[GFN1-xTB (tight binding)] Ge5Si9 (Imm2, orthorhombic), strained +1.12% in shear between [100] and [001] (remark: doubtful: the gap is so narrow that the bands may be crossed or inverted): calculated direct band gap = 0.130 eV